Calculated properties

formula & space group & method & result \\
\hline
AsO$_8$Tl$_2$V & Amm2 & perturbation theory for the dielectric response (r²SCAN) & optical dielectric constant entering the Fröhlich polaron model 4.35 \\
vanadium pentoxide & P4/n & r2SCAN meta-GGA & optical dielectric constant entering the Fröhlich polaron model 5.37; static dielectric constant used in the polaron calculation 31.5; average energy of the polar LO modes 82 meV \\